DFT (r2SCAN) gives the (013) facet of Y2Sc3Pd4Si6 (yttrium scandium palladium silicide) [Immm, no. 71] a surface formation energy of 1.50 J/m².
DFT (r2SCAN) gives the (01-15) surface of TaNb2C2 [R-3m] a surface formation energy of 2.12 J/m².
DFT (r2SCAN) gives the (100) facet of Ca-Mg-Cu compound Ca4MgCu [F-43m, no. 216] a surface formation energy of 0.63 J/m².
r2SCAN+rVV10 predicts that the (001) facet of Cs2TiS3 (cesium titanium sulfide) [Cmcm, no. 63] has a surface formation energy of 0.33 J/m².
DFT (r2SCAN) predicts that the (10-11) facet of BaMg2N2 (barium magnesium nitride) [P-3m1, no. 164] has a surface formation energy of 0.58 J/m².
DFT (r2SCAN) predicts that the (11-1) surface of LiCd2InSe4 [Cm] has a surface formation energy of 0.36 J/m².
DFT (r2SCAN) gives the (110) surface of Pd4B [C2/c] a surface formation energy of 1.61 J/m².
DFT-PBEsol predicts that the (001) facet of V-Ag-Al compound VAgAl [P4/nmm, no. 129] has a surface formation energy of 1.32 J/m².
DFT (r2SCAN) gives the (001) surface of Co5Ga3 [Cmmm] a surface formation energy of 1.83 J/m².
r2SCAN+rVV10 gives the (001) facet of imiterite (HgAg2S2) [P2_1/c, no. 14] (remark: perhaps lowered by a distortion) a surface formation energy of 0.51 J/m².
r2SCAN+rVV10 gives an In2CuAgTe2Se2(001) slab [C2, no. 5] a surface formation energy of 0.46 J/m².
DFT (r2SCAN) gives the (130) facet of Zr3BiN (zirconium bismuth nitride) [Cmcm, no. 63] a surface formation energy of 0.97 J/m².
DFT (r2SCAN) gives the (001) facet of Ca2LaRuO6 (calcium lanthanum ruthenium oxide) [Pc, no. 7] (remark: may be polar) a surface formation energy of 1.26 J/m².
r2SCAN+rVV10 predicts that a LaOS(111) slab [Cmce, no. 64] has a surface formation energy of 0.99 J/m².
DFT (r2SCAN) predicts that a L21 InZrCu2(331) slab has a surface formation energy of 1.62 J/m².
DFT-PBEsol gives the (211) surface of A15 Mo3Si [Pm-3n] a surface formation energy of 2.98 J/m².